aqueous-phase scission of the germanium–oxygen bond in GeH2(SiH3)-OH (a molecular model for SiGe) by HCl, 3 additional explicit water molecules, 1 M preassociated etchant, associative pathway
functional: ωB97M-V/SMD//B3LYP-D4
remark: this method missed its lab check
Gibbs energy of the reactant complex relative to the separated reactants (25 °C): 7.7 kJ/mol
Gibbs energy of the first transition state relative to the separated reactants (Ge-Cl forms and 2 H transfers, 25 °C): 23.6 kJ/mol
Gibbs energy of the intermediate relative to the separated reactants (adduct, 25 °C): -7.3 kJ/mol
Gibbs energy of the product complex relative to the separated reactants (25 °C): -9.2 kJ/mol

Si(CH3)3–OSiH3 + HF·H3O⁺ (aqueous Si–O cleavage, low-k OSG cluster model), adduct-free direct pathway, 1 M etchant as a preformed complex, 3 added explicit waters
functional: DLPNO-CCSD(T)/CBS//B3LYP-D4 plus ωB97M-V/SMD solvation
remark: this method missed its lab check
Gibbs energy of the reactant complex relative to the separated reactants (25 °C): 25.8 kJ/mol
Gibbs energy of the transition state relative to the separated reactants (Si-F forms, Si-O breaks and 3 H transfers, 25 °C): 87.6 kJ/mol
Gibbs energy of the product complex relative to the separated reactants (25 °C): 9.0 kJ/mol

aqueous cleavage of the Si-H bond of Si-H at a corner of a ten-atom cage cut from silicon and capped with H, as on a (111) face (a cluster model of silicon) by OH⁻, with 3 extra explicit water molecules and 1 M etchant, via an associative route
functional: ωB97M-V/C-PCM//B3LYP-D4
remark: this method missed its lab check
Gibbs energy of the reactant complex relative to the separated reactants (25 °C): 39.4 kJ/mol
Gibbs energy of the first transition state relative to the separated reactants (Si-O forms, 25 °C): 56.6 kJ/mol
Gibbs energy of the intermediate relative to the separated reactants (adduct, 25 °C): 23.7 kJ/mol
Gibbs energy of the second transition state relative to the separated reactants (Si-H breaks and 2 H transfers, 25 °C): 90.7 kJ/mol
Gibbs energy of the product complex relative to the separated reactants (25 °C): -58.1 kJ/mol

aqueous-phase scission of the germanium–tin bond in Ge(OH)3-SnH3 (a molecular model for GeSn) by HF, with 3 extra explicit water molecules and 1 M etchant, via an associative route
functional: ωB97M-V/SMD//B3LYP-D4
remark: this method missed its lab check
Gibbs energy of the reactant complex relative to the separated reactants (25 °C): 21.0 kJ/mol
Gibbs energy of the first transition state relative to the separated reactants (Ge-F forms, 25 °C): 59.5 kJ/mol
Gibbs energy of the first intermediate relative to the separated reactants (adduct, 25 °C): 50.7 kJ/mol
Gibbs energy of the second intermediate relative to the separated reactants (with the bond broken and a new group on the center, 25 °C): 126.8 kJ/mol
Gibbs energy of the third transition state relative to the separated reactants (H transfer, 25 °C): 135.0 kJ/mol
Gibbs energy of the product complex relative to the separated reactants (25 °C): 32.7 kJ/mol

aqueous cleavage of the Si-Si bond of Si(AsH2)(SiH3)(OH)-SiH3 (a cluster model of silicon with arsenic) by HF2⁻, with 3 extra explicit water molecules and 1 M etchant, via an associative route
functional: PBE0-D3(BJ)/SMD//B3LYP-D4
remark: this method missed its lab check
Gibbs energy of the reactant complex relative to the separated reactants (25 °C): 17.8 kJ/mol
Gibbs energy of the first transition state relative to the separated reactants (Si-F forms, 25 °C): 57.0 kJ/mol
Gibbs energy of the first intermediate relative to the separated reactants (adduct, 25 °C): 35.4 kJ/mol
Gibbs energy of the second transition state relative to the separated reactants (Si-Si breaks, 25 °C): 76.9 kJ/mol
Gibbs energy of the second intermediate relative to the separated reactants (with the bond broken and a new group on the center, 25 °C): 64.8 kJ/mol
Gibbs energy of the product complex relative to the separated reactants (25 °C): -62.8 kJ/mol

aqueous cleavage of the Ga-O bond of [Ga(OH)3-OSi(OH)3]⁻ (a cluster model of a silicate of Ga) by water, 3 extra explicit H2O, pure water, hydrolysis reaction
functional: LC-ωPBE-D3(BJ)/SMD//B3LYP-D4
remark: this method missed its lab check; includes the metal's uptake of water; the metal may hold too few waters; forms with a further bridge, which can be much lower, were left out
Gibbs energy of the reactant complex relative to the separated reactants (25 °C): 0.4 kJ/mol
Gibbs energy of the transition state relative to the separated reactants (Ga-O breaks, 25 °C): 73.3 kJ/mol
Gibbs energy of the product complex relative to the separated reactants (25 °C): 11.3 kJ/mol

the aqueous cleavage of the Si-O bond of Si(OH)2-O in the ring Si(OH)2O(SiH2O)2 (a cluster model of strained SiO2) by HF, 3 further explicit waters, etchant at 1 mol/L, associative path
functional: LC-ωPBE-D3(BJ)/SMD//B3LYP-D4
remark: this method missed its lab check
Gibbs energy of the reactant complex relative to the separated reactants (25 °C): 19.5 kJ/mol
Gibbs energy of the first transition state relative to the separated reactants (Si-F forms and 2 H transfers, 25 °C): 52.7 kJ/mol
Gibbs energy of the intermediate relative to the separated reactants (adduct, 25 °C): 49.9 kJ/mol
Gibbs energy of the product complex relative to the separated reactants (25 °C): 3.6 kJ/mol

H2PO4⁻-mediated Si–O bond scission in the SiO2 model cluster SiF3-OSiH3 in water, with 3 extra explicit water molecules and 1 M etchant, via an associative route
functional: r²SCAN-D4/SMD//B3LYP-D4
remark: this method missed its lab check
Gibbs energy of the reactant complex relative to the separated reactants (25 °C): 20.3 kJ/mol
Gibbs energy of the first intermediate relative to the separated reactants (adduct, 25 °C): -21.2 kJ/mol
Gibbs energy of the second transition state relative to the separated reactants (Si-O forms, 25 °C): -2.2 kJ/mol
Gibbs energy of the second intermediate relative to the separated reactants (adduct, 25 °C): -21.1 kJ/mol
Gibbs energy of the third transition state relative to the separated reactants (2 H transfers, 25 °C): -10.2 kJ/mol
Gibbs energy of the third intermediate relative to the separated reactants (adduct, 25 °C): -5.3 kJ/mol

aqueous cleavage of the Ga-O bond of Ga(OH)2(H2O)-OSn(OH)3 (a cluster model of an oxide of In, Ga, Zn or Sn, such as IGZO or ITO) by OH⁻, extra explicit H2O: 3, etchant: 1 mol/L, reaction type: hydrolysis
functional: LC-ωPBE-D3(BJ)/SMD//B3LYP-D4
remark: this method missed its lab check; includes the metal's uptake of water; the metal may hold too few waters; forms with a further bridge, which can be much lower, were left out
Gibbs energy of the reactant complex relative to the separated reactants (25 °C): -106.7 kJ/mol
Gibbs energy of the transition state relative to the separated reactants (Ga-O breaks, 25 °C): -83.0 kJ/mol
Gibbs energy of the product complex relative to the separated reactants (25 °C): -86.3 kJ/mol

wet-etch step in which aqueous F⁻ breaks the Si-H bond on silicon (modeled as the cluster Si(SiH3)3-H), 3 more waters included explicitly, 1 mol dm⁻³ etchant, proceeds directly with no adduct
functional: ωB97M-V/C-PCM//B3LYP-D4
remark: this method missed its lab check
Gibbs energy of the reactant complex relative to the separated reactants (25 °C): 38.3 kJ/mol
Gibbs energy of the transition state relative to the separated reactants (Si-F forms, Si-H breaks and H transfer, 25 °C): 141.3 kJ/mol
Gibbs energy of the product complex relative to the separated reactants (25 °C): 0.3 kJ/mol

the aqueous cleavage of the Si-O bond of Si(CH3)(OH)2-OSiH3 (a cluster model of a low-k organosilicate) by water (helped by ethylenediamine), 3 further explicit waters, etchant at 1 mol/L, associative path
functional: LC-ωPBE-D3(BJ)/SMD//B3LYP-D4
remark: this method missed its lab check
Gibbs energy of the reactant complex relative to the separated reactants (25 °C): 0.1 kJ/mol
Gibbs energy of the first transition state relative to the separated reactants (Si-O forms and 2 H transfers, 25 °C): 52.7 kJ/mol
Gibbs energy of the intermediate relative to the separated reactants (adduct, 25 °C): 45.4 kJ/mol
Gibbs energy of the second transition state relative to the separated reactants (Si-O breaks, 25 °C): 62.2 kJ/mol
Gibbs energy of the product complex relative to the separated reactants (25 °C): 9.0 kJ/mol

oxidation of the Si–Si bond in the silicon cluster model Si(OH)F2-SiH3 by HO2⁻ in aqueous solution, 1 M etchant, +3 explicit H2O, multi-step oxidation
functional: PBE0-D3(BJ)/SMD//B3LYP-D4
remark: this method missed its lab check
Gibbs energy of the reactant complex relative to the separated reactants (25 °C): -31.2 kJ/mol
Gibbs energy of the first transition state relative to the separated reactants (Si-O forms and 2 H transfers, 25 °C): 2.7 kJ/mol
Gibbs energy of the intermediate relative to the separated reactants (adduct, 25 °C): -35.2 kJ/mol
Gibbs energy of the second transition state relative to the separated reactants (Si-O forms, Si-Si breaks, O-O breaks and H transfer, 25 °C): -17.1 kJ/mol
Gibbs energy of the product complex relative to the separated reactants (25 °C): -560.3 kJ/mol

Si–O bond cleavage in Si(OH)3-OSiH3 (a cluster model of SiO2) by F⁻ in aqueous solution, with 4 extra explicit water molecules and 1 M etchant, via an associative route
functional: r²SCAN-D4/SMD//B3LYP-D4
remark: this method missed its lab check
Gibbs energy of the reactant complex relative to the separated reactants (25 °C): -3.0 kJ/mol
Gibbs energy of the first transition state relative to the separated reactants (Si-F forms, 25 °C): 31.4 kJ/mol
Gibbs energy of the intermediate relative to the separated reactants (adduct, 25 °C): 15.8 kJ/mol
Gibbs energy of the second transition state relative to the separated reactants (Si-O breaks, 25 °C): 46.1 kJ/mol
Gibbs energy of the product complex relative to the separated reactants (25 °C): 8.1 kJ/mol

the aqueous cleavage of the Si-O bond of Si(OH)2-O in the ring Si(OH)2O(SiH2O)3 (a cluster model of SiO2) by water (helped by H3PO4), 3 further explicit waters, etchant at 1 mol/L, associative path
functional: ωB97M-V/SMD//B3LYP-D4
remark: this method missed its lab check
Gibbs energy of the reactant complex relative to the separated reactants (25 °C): 23.1 kJ/mol
Gibbs energy of the first intermediate relative to the separated reactants (adduct, 25 °C): 93.9 kJ/mol
Gibbs energy of the second intermediate relative to the separated reactants (adduct, 25 °C): 93.1 kJ/mol
Gibbs energy of the third transition state relative to the separated reactants (Si-O breaks, 25 °C): 93.7 kJ/mol
Gibbs energy of the product complex relative to the separated reactants (25 °C): 24.5 kJ/mol

the aqueous cleavage of the Si-O bond of Si(OSiH3)F2-OSiH3 (a cluster model of SiO2) by H3PO4, 3 further explicit waters, etchant at 1 mol/L, associative path
functional: ωB97M-V/C-PCM//B3LYP-D4
remark: this method missed its lab check
Gibbs energy of the reactant complex relative to the separated reactants (25 °C): 23.8 kJ/mol
Gibbs energy of the first intermediate relative to the separated reactants (adduct, 25 °C): 44.0 kJ/mol
Gibbs energy of the second intermediate relative to the separated reactants (adduct, 25 °C): 56.9 kJ/mol
Gibbs energy of the third transition state relative to the separated reactants (Si-O breaks, 25 °C): 61.4 kJ/mol
Gibbs energy of the product complex relative to the separated reactants (25 °C): 53.2 kJ/mol

Si-Si cleavage reaction between F⁻(aq) and the Si(OH)3-SiH3 cluster model of silicon, with 4 extra explicit water molecules and 1 M etchant, via an associative route
functional: ωB97M-V/C-PCM//B3LYP-D4
remark: this method missed its lab check
Gibbs energy of the reactant complex relative to the separated reactants (25 °C): 2.1 kJ/mol
Gibbs energy of the first transition state relative to the separated reactants (Si-F forms, 25 °C): 32.3 kJ/mol
Gibbs energy of the first intermediate relative to the separated reactants (adduct, 25 °C): 16.2 kJ/mol
Gibbs energy of the second transition state relative to the separated reactants (Si-Si breaks, 25 °C): 34.3 kJ/mol
Gibbs energy of the second intermediate relative to the separated reactants (with the bond broken and a new group on the center, 25 °C): 6.1 kJ/mol
Gibbs energy of the third transition state relative to the separated reactants (H transfer, 25 °C): 8.1 kJ/mol